First-principles data

Calculations on ilmenite-type nickel titanium oxide with PBE (remark: not the ground state) yield a maximum site-projected spin moment of 1.555 μB. Measurements on NiTiO3 (R-3) find an ordered moment of 2.2 μB (trigonal, for Ni, 4.2 K).

With PBE, we obtain for Mo substituting for Ta (site 1 of 2) in LuScTa2O8 (space group P2) (1 in 4) (remark: doubtful) a maximum site-projected spin moment of 0.436 μB.

With r²SCAN, we obtain for titanium chromium tantalum oxide (TiCrTa2O8) (space group Imm2, #44) a maximum site-projected spin moment of 2.486 μB and a ΔE_mix vs. I41md CrTaO4 and I41md TiTaO4 of -5.632 meV/atom.

With PBE, we obtain for the (1 1 0) face of Ni2MnFe intermetallic (space group P4/mmm, #123) (5.6 Å thick film) a maximum site-projected spin moment of 3.867 μB.